{"formula": "NaLaGeSe4", "sg": "Ama2", "xc": "DFT (r2SCAN)", "net magnetic moment [μB per atom]": 0.00}
{"formula": "ZrIr3B", "sg": "Pm-3m", "xc": "DFT (r2SCAN)", "net magnetic moment [μB per atom]": 0.00}
{"formula": "trigonal Ba₃SeS₂", "sg": "P3̄m1", "xc": "hybrid DFT (HSE06)", "net magnetic moment [μB per atom]": 0.00}
{"formula": "tetragonal RbIBr₂ (rubidium dibromoiodide)", "sg": "I4/mcm", "xc": "r2SCAN+rVV10", "net magnetic moment [μB per atom]": 0.00}
{"formula": "TlIn2Bi2", "sg": "P-3m1", "xc": "r2SCAN+rVV10", "net magnetic moment [μB per atom]": 0.00}
{"formula": "monoclinic RhIrSi₂", "sg": "P2₁/m", "xc": "DFT (r2SCAN)", "remark": "the magnetic order is undecided", "net magnetic moment [μB per atom]": 0.03}
{"formula": "trigonal TiBF", "sg": "P3̄m1", "xc": "r2SCAN+rVV10", "net magnetic moment [μB per atom]": 0.00}
{"formula": "cubic LiCu₂Zn", "sg": "Fm3̄m", "xc": "DFT (PBEsol)", "net magnetic moment [μB per atom]": 0.00}
{"formula": "hexagonal CaPdCd", "sg": "P6̄2m", "xc": "DFT (r2SCAN)", "net magnetic moment [μB per atom]": 0.00}
{"formula": "cubic RaZrS₃", "sg": "Pm3̄m", "xc": "r2SCAN+rVV10", "net magnetic moment [μB per atom]": 0.00}
{"formula": "rhombohedral Ca₆HgSI₆Cl₆", "sg": "R3̄", "xc": "DFT (r2SCAN)", "net magnetic moment [μB per atom]": 0.00}
{"formula": "Mg2GeSe4", "sg": "Pnma", "xc": "DFT (r2SCAN)", "net magnetic moment [μB per atom]": 0.00}